| Formula | Symmetry | Case | Theory | Remark | Result |
|---|---|---|---|---|---|
| tetragonal Y5Al3C4 | P4/mbm | - | AM05 | - | electronic density of states near the Fermi level (within about 0.4 eV) 0.351 states/eV per atom |
| orthorhombic Ti3Ru3Ni2Al2 | Amm2 | - | GGA-PBEsol | without LO-TO splitting | highest Γ-point phonon frequency 378 cm⁻¹ |
| triclinic Pb7S3Se3Te | P1 | neutral native Te interstitial (Te_i), 28-atom cell, from the pure elements | MACE-MPA-0 (machine-learned potential) | - | E_form 1.73 eV |
| In5Al2As7 | P1 | neutral Al vacancy (site 2 of 2), 28-atom cell | r2SCAN meta-GGA | - | average outward movement of the atoms coordinating the defect site -0.167 Å; largest host-atom relaxation distance 0.314 Å |
| orthorhombic Mo2Si3C5 | Imm2 | - | GGA-PBEsol | - | electronic density of states near the Fermi level (within about 0.4 eV) 0.405 states/eV per atom |
| orthorhombic ordered Au2Sn0.5Si0.5Sb | Imma | - | r2SCAN meta-GGA | - | E_f 0.04 eV per atom |
| CoAg3Cu2 | P3m1 | (11-20) surface, 8.2 Å film | HSE06 hybrid DFT | - | calculated VBM–CBM gap 0.00 eV |
| tetragonal MgSc3Pd12 | P4/mmm | neutral Pd vacancy defect (Vac_Pd) (site 3 of 5), 32-atom cell | r2SCAN meta-GGA | - | average outward movement of the atoms coordinating the defect site -0.034 Å; largest host-atom relaxation distance 0.059 Å |
| MgPtPd2 | P4/mmm | Zn substituting for Pd, 1 in 16 | r2SCAN meta-GGA | - | electronic density of states near the Fermi level (within about 0.4 eV) 0.707 states/eV per atom |
| calcite-type FeBO3 | - | Co at the Fe position (Co_Fe), 1 in 8 | GGA-PBEsol | - | net spin magnetisation per cell 4.998 Bohr magnetons; maximum local spin moment 3.836 Bohr magnetons |
| Si3Ge2Sn | I-4m2 | (100) surface, 4.0 Å film, hydrogen-capped | HISS | - | calculated VBM–CBM gap 2.37 eV |
| monoclinic Ti4Ag2Al9Fe | Cm | close pair | PBEsol+DMFT | - | long-time d-shell moment in the paramagnet (maximum over sites) 2.049 Bohr magnetons; highest instantaneous on-site magnetic moment of the d electrons 2.432 Bohr magnetons |
| orthorhombic ordered Mg0.5Zn0.5S | Pnma | (001) face, 13.7 Å film | HSE06 hybrid DFT | - | surface formation energy 0.50 J m⁻² |
| tetragonal BaMg2PtAu | I4mm | - | r2SCAN+D3(BJ) | - | electronic density of states near the Fermi level (within about 0.2 eV) 0.396 states/eV per atom |
| orthorhombic Co2Cu5 | Immm | - | GGA-PBEsol | - | net spin moment 0.43 μ_B/atom |
| CoNi2Ga3 | P4/mmm | (110) surface, 8.0 Å film | HSEsol | - | calculated VBM–CBM gap 0.00 eV |
| triclinic Ti2WMoC3 | P1 | Nb at the Mo position (Nb_Mo), 1 in 4 | rev-vdW-DF2 | doubtful: it includes the strain energy of another functional's geometry | energy of substitution -0.44 eV |
| tetragonal ordered LaZn2Sn0.5Ge1.5 | P-4m2 | neutral Sn-on-Ge antisite (Sn_Ge) (4-fold site), 30-atom cell, from the pure elements | r2SCAN meta-GGA | - | E_form 0.19 eV |
| Mg3Cd2Zn3O8 | Cm | neutral Zn vacancy (site 2 of 3), 32-atom cell, from the pure elements | HSE06 hybrid DFT | doubtful: it includes the strain energy of another functional's geometry | E_form 6.67 eV |
| monoclinic TaWS3Te | Cm | - | DFT-LDA | doubtful: it includes the strain energy of another functional's geometry | E_f -0.88 eV per atom |
| monoclinic In5GaP4As2 | Cm | - | r2SCAN meta-GGA | - | hole effective mass (harmonic mean over directions) 0.135 m_0 |
| tetragonal Ba2V2O5 | P4/mmm | - | r2SCAN+D3(BJ) | - | electronic density of states near the Fermi level (within about 0.4 eV) 0.529 states/eV per atom |
| Zr3AlC2 MAX phase | - | Se at the C position (Se_C), 1 in 12 | GGA-PBEsol | - | electronic density of states near the Fermi level (within about 0.4 eV) 0.322 states/eV per atom |
| monoclinic WMoNbC3 | Pm | - | GGA-PBEsol | doubtful: it relaxed to a cell whose proportions differ from the given one's by over 8% | Debye temperature ΘD from the average sound velocity 661.8 K |
| BaMgGaSn2 | I-4m2 | (100) surface, 7.0 Å film | r2SCAN meta-GGA | - | average nearest-neighbor distance 2.988 Å; film thickness measured between the outermost atomic centers 5.288 Å; minimum distance between any two atoms 2.833 Å |
| KNaNb2O6 | P4/mmm | - | r2SCAN meta-GGA | - | V/N 12.5 Å³/atom |
| tetragonal YMn2B2 | I4/mmm | - | r2SCAN meta-GGA | doubtful: it includes the strain energy of another functional's geometry | E_f -0.30 eV per atom |
| monoclinic Cu2HgBr3I | Cm | neutral Br-on-I antisite (Br_I), 35-atom cell | HSE06 hybrid DFT | - | calculated maximum bandgap in the neighbourhood of the Fermi energy 1.575 eV; calculated energy gap between occupied and unoccupied states 1.575 eV |
| monoclinic CaY3Zr2N6 | C2/m | - | GGA-PBEsol | - | V/N 13.3 Å³/atom |
| MgTi4N5 | Immm | (001) surface, 14.9 Å film | r2SCAN+rVV10 | - | electronic density of states near the Fermi level (within about 0.2 eV) 0.390 states/eV per atom |
| Na2PdH6 | Fm-3m | (111) surface, 4.2 Å film | HSE12s | doubtful: it includes the strain energy of another functional's geometry | surface formation energy 0.17 J m⁻² |
| tetragonal WPtCu | P4/nmm | neutral Cu-on-W antisite (Cu_W), 54-atom cell | HSE06 hybrid DFT | - | electronic density of states near the Fermi level (within about 0.4 eV) 0.329 states/eV per atom |